DFT results

Task: estimate the r²SCAN result for an In atom (with a share of the trapped electrons; neighbours O at 2.16, 2.17, 2.26 and 2.28 Å; nearest metal In at 2.93 Å; 3.53 Å from the defect) at interstitial H (charge -1; as a hydroxyl; nearest metals In at 2.6 Å, In at 2.7 Å, In at 3.0 Å, In at 3.2 Å and In at 3.2 Å) in amorphous In2O3 (remark: not checked against measurements; a learned potential made the glass; it may ionize in a larger cell; metals trap two of the electrons, and in HSE06 such forms are almost never as stable as charge +1; includes a lasting rearrangement of the glass; without the cell's charged background, about 0.2 eV higher per unit of positive charge; with the core hole its sign may differ).
Answer: initial-state ΔBE(In 1s) vs. the In mean in the defect-free film 0.51 eV and defect-induced initial-state shift in the In 1s binding energy of the same atom 0.31 eV

Task: estimate the ωB97M-V/C-PCM//B3LYP-D4 result for the formation of HCl and GeF(OH)3 from HF and GeCl(OH)3 in aqueous solution (in pure water, 1 M undissociated molecules, continuum solvation only) (remark: checked against only a few measurements).
Answer: reaction free energy at 25 °C 2.9 kJ/mol

Q: What does r²SCAN give for an In atom (bonded to 5 O; 2.84 Å from the defect) at interstitial H (charge +1; as a hydroxyl; nearest metals Ga at 2.4 Å, Ga at 2.6 Å, In at 2.7 Å, In at 2.8 Å and Ga at 2.9 Å) in melt-quenched amorphous InGaZnO4 (quench rate 270 K/ps) (remark: such values missed their lab check, which had only other elements; a learned potential made the glass)?
A: The C_Q (e²qQ/h) of ¹¹⁵In is 265 MHz and the electric field gradient asymmetry parameter is 0.62.

Q: What does PBEsol give for Fe-doped tetragonal (P42/nmc) Hf0.5Zr0.5O2 with Fe on 12.5% of cation sites and compensating vacancies on 3.12% of O sites (relaxed lattice parameters and positions (zero stress), one Hf14Zr14Fe4O62 SQS, no configurational averaging) (remark: not checked against measurements; the tetragonal cell is distorted, and is tetragonal only on average)?
A: The average high-frequency dielectric constant ε_∞ is 5.63.

Q: What does HSE06 ΔSCF on r2SCAN geometries give for an O atom (of a hydroxyl; neighbours Zn at 1.90 Å (which has 4 O), Zn at 2.05 Å (4 O); H at 1.007 Å; 1.01 Å from the defect) at interstitial H (charge -1; as a hydroxyl; nearest metals Zn at 2.3 Å, Zn at 2.4 Å, Zn at 2.5 Å, In at 2.8 Å and Zn at 3.0 Å) in amorphous InZnO_x (In/Zn = 1/2) (remark: a learned potential made the glass; metals trap two of the electrons, and in HSE06 such forms are almost never as stable as charge +1; without the cell's charged background, about 0.2 eV higher per unit of positive charge)?
A: The ΔE_B(O 1s) with respect to the pristine-film O average is 0.64 eV.

Q: What does PBEsol give for a rutile TiO2 supercell (8 formula units) with 1 Al substituting for Ti and 1 F for O (lowest-energy arrangement identified, coherent (110) epitaxial film on RuO2, Cm, a ≤ b in the ideal rutile setting, single-domain constant-strain response at 0 K) (remark: the same calculation in r2SCAN+rVV10 missed its lab check; seems to include a switch that may be irreversible; the cell is polar, so this may be a frozen ferroelectric's response; undoped rutile TiO2 comes out much too soft)?
A: The out-of-plane differential permittivity averaged over fields from −1 to +1 MV/cm is 160, the P_ind normal to the film (E = 1 MV/cm, stiffer sense) is 9.84 μC cm⁻² and the stored energy density U (E = 1 MV/cm, out of plane, stiffer polarity) is 4.55 J/cm³.

Q: What does optB88-vdW//rev-vdW-DF2 give for the reaction Ru(cymene)* + O* → Ru* + cyclo[C(CH(CH3)2)CHCHC(CH3)(O)CHCH]* on Ru(10-11) (cymene: p-cymene) (remark: this method puts whole depositions too far uphill)?
A: The energy change of the surface reaction, each species adsorbed on its own is 0.99 eV.

Task: estimate the LC-ωPBE-D3(BJ)/SMD//B3LYP-D4 with no outer waters result for the aqueous conversion of [Ni(C4H4O6)(H2O)5] (octahedral, triplet, ligand bound by 1 carboxyl O, protonated at alcohol O ×2) to [Ni(C4H4O6)(H2O)3] (octahedral, triplet, ligand bound by 1 alcohol OH and 2 carboxyl O, protonated at alcohol O and coordinated alcohol O) (balanced by liquid water; ligand, in any protonation state: L-tartrate) (remark: not checked against measurements).
Answer: ΔG° at 25 °C -16.8 kJ/mol

Task: estimate the r2SCAN+rVV10 result for (1-ethyl-1,4-cyclohexadiene)(ethylbenzene)ruthenium adsorbed on a full inhibitor layer of bis(dimethylamino)dimethylsilane (bound by SiMe2(NMe2)2 → SiC4H12N* + C2H6N*; 1.1 per nm²) on bare TiN(100) (1.78 nm² cell) (remark: not checked against measurements; its electronic state is in doubt).
Answer: E_ads of the molecule (negative = bound) -0.82 eV

Q: What does PBEsol ΔSCF on r2SCAN+rVV10 geometries give for a surface O atom (bonded to H and Ta, and to Hf of the adsorbate; 0.9 Å below the adsorbate-free surface's top heavy atom; one of 2 alike) beside the adsorbed product of the step O-HfCl3* + H2O → O-HfCl2(OH)* + HCl (earlier: HfCl4 binds at O-H and loses Cl as HCl) on amorphous Ta2O5 with 4.7 OH per nm² (coverage 0.79 per nm²) (remark: its lab check passed, but had no case like this; one small patch, and a learned potential made the glass; the surface is metastable, as it has a lower form; the product may have lower forms)?
A: The O 1s binding energy (referenced to the vacuum level of the adsorbate-free surface, calibrated to one measured line) is 536.67 eV and the ΔE_B(O 1s) relative to the substrate line is 1.33 eV.

Task: estimate the r2SCAN with semicore states result for a Ga atom (bonded to 4 O at 1.82 to 1.92 Å) in a-In–Ga–Zn–O with cation ratio In:Ga:Zn = 1:1:4 (defect-free quenched configuration #3) (remark: such values missed their lab check; a learned potential made the glass).
Answer: ⁷¹Ga quadrupole coupling constant (C_Q) -18.2 MHz

Task: estimate the PBE0-D3(BJ)//ωB97X-D3(BJ) result for the gas-phase ion-pair formation e⁻ + HfOCl2 → HfOCl⁺ + Cl⁻ + e⁻ (remark: not checked against measurements).
Answer: thermodynamic threshold (T = 0 K) 9.06 eV